rhombohedral GaRhF6 (R-3); DFT-PBEsol; Hill shear modulus: 40.06 GPa; Young's modulus (Voigt–Reuss–Hill average): 94.42 GPa; single-crystal elastic constant C11: 89.35 GPa; single-crystal elastic constant C12: 0.70 GPa; single-crystal elastic constant C13: 44.31 GPa
rhombohedral KNa2Au3P2 (R-3m), strained +4.5% in shear between [1-100] and [0001]; PET-MAD-S 1.6 (machine-learned potential); minimum optical phonon frequency ω_min at the Γ point (imaginary modes negative): 42.22 cm-1
monoclinic InAl3N4 (Pm); PET-OMAD-S (machine-learned potential); Hill shear modulus: 93.22 GPa; Young's modulus (Voigt–Reuss–Hill average): 237.9 GPa; Poisson's ratio (Hill): 0.276; empirically estimated Vickers hardness: 14.08 GPa; vL (polycrystal): 8.186 km s⁻¹; aggregate shear-wave velocity VS: 4.553 km s⁻¹
rhombohedral In2Al2NSb3 (R3m); optB86b-vdW; computed E_gap: 0.00 eV
Cd3PCl3 (Pm); DFT-PBEsol; computed E_gap: 1.15 eV [experiment: Cd3PCl3 (phase not stated): optical gap = 2.7 eV (UV-visible absorption)]
tetragonal LiAgGa2Te4 (I-4), +2.4% [110] uniaxial strain; r2SCAN+D4; ΔE vs. the undeformed cell: 2.099 meV/atom; tension-positive uniaxial stress: 0.926 GPa
tetragonal TaHfRu6 (P4/mmm); DFT-HSE06; E_form: -0.23 eV/atom
monoclinic LuFCl2 (C2/c); DFT-HSE06; volume: 19.8 Å³/atom
Sc3HfSn2N2 (P3m1); DFT-r2SCAN; ρ: 7.138 g/cm^3; ⟨dNN⟩: 2.443 Å; unit cell dimension a: 3.288 Å; lattice parameter c: 14.38 Å; average Hf-site bond length (3 nearest neighbors): 2.255 Å
tetragonal Rb2BaPtO4 (I-4m2), keeping the K2BaPtO4 lattice; AM05; density of states N(E) averaged over approximately EF ± 0.2 eV: 1.272 states/eV per atom
cubic BaLa3Pd (Pm-3m), keeping the BaSr3Pd lattice; DFT-HSE06; density of states N(E) averaged over approximately EF ± 0.2 eV: 1.977 states/eV per atom
rhombohedral InGa3Te2Se2 (R3m), (0001) in-plane biaxial strain of +1%; DFT (LDA); volume: 27.7 Å³/atom
LiZrCu4 (F-43m); WC; density of states N(E) averaged over approximately EF ± 0.2 eV: 0.594 states/eV per atom
ScGa5N6 (P-4m2); TASK; CBM effective mass: 0.24 m_e
MgGa2Al2 (I4/mmm); r2SCAN+SOC; density of states N(E) averaged over approximately EF ± 0.2 eV: 0.265 states/eV per atom
orthorhombic TaW2MoN4 (Pmm2); PET-MAD-S 1.6 (machine-learned potential); bulk modulus B: 298 GPa
Nb2C (P-3m1), -2.4% uniaxial strain along [0001]; rSCAN; volume: 13.9 Å³/atom
Ta2GaC MAX phase (P63/mmc), ε = +2.4% along [1-100], all other strain components zero; DFT-r2SCAN (remark: without LO-TO splitting); top zone-centre optical mode: 662 cm-1
wurtzite GaSb (P63mc); HISS (remark: doubtful: it includes the strain energy of another functional's geometry); energy difference ΔE with respect to the zincblende phase: 12.64 meV/atom
orthorhombic WTiMo2C4 (Pmm2); DFT-PBEsol; E_form: -0.19 eV/atom
orthorhombic RbCa2Cl5 (Immm), at 4.5 gigapascals; r2SCAN+D3(BJ) (remark: without LO-TO splitting); top zone-centre optical mode: 316 cm-1
Ba3Pt3Al2ZnIn3 (Cm); DFT-r2SCAN; volume: 26.8 Å³/atom
tetragonal CsAgH2I4 (I422); PET-MAD-S 1.6 (machine-learned potential); volume: 33.7 Å³/atom
cubic MgScAuCu (F-43m); revTPSS; computed E_gap: 0.00 eV
rhombohedral Cs2RbZn3H9 (R-3m); DFT-PBEsol; density of states N(E) averaged over approximately EF ± 0.4 eV: 0.070 states/eV per atom; Hill shear modulus: 18.69 GPa; Young's modulus (Voigt–Reuss–Hill average): 47.33 GPa; single-crystal elastic constant C11: 61.97 GPa; single-crystal elastic constant C12: 24.35 GPa; single-crystal elastic constant C13: 9.79 GPa
LiIn3 (I4/mmm); HISS (remark: without LO-TO splitting); top zone-centre optical mode: 239 cm-1
YVO4 (I41/amd); DFT (LDA); computed E_gap: 2.91 eV [experiment: band gap = 3.8 eV]
orthorhombic Rb2KNaAu4Se2S2 (Imm2); PBE0; volume: 31.2 Å³/atom
trigonal CsYW2O8 (P-3m1); DFT-HSE06; CBM effective mass: 1.11 m_e
YMg2Si2 (C2/m); DFT-PBEsol; volume: 19.7 Å³/atom
PbO (Pnma); rVV10; computed E_gap: 1.60 eV [experiment: PbO (phase not stated): band gap = 1.9 eV (298 K)]
tetragonal BaMg (P4/mmm); DFT-HSE06; density of states N(E) averaged over approximately EF ± 0.2 eV: 0.774 states/eV per atom; mean Fermi speed: 5.325 10⁵ m/s